Crystal & Space group & System & Theory & Calculated largest energy gap near the Fermi level [eV] & Calculated energy gap between occupied and unoccupied states [eV] & experiment \\
\hline
ordered WS$_{1.5}$Se$_{0.5}$ & No. 156 & phosphorus atom occupying a sulfur lattice site (site 3 of 3), 1 in 12 & optB88-vdW & 0.632 & 0.000 & - \\
hexagonal ZnSe & - & neutral selenium vacancy, under +2% of biaxial strain in the (0001) plane, 36-atom cell & HSE06@PBE & 2.196 & 2.196 & undoped ZnSe (wurtzite, P63mc): band gap = 2.8 eV \\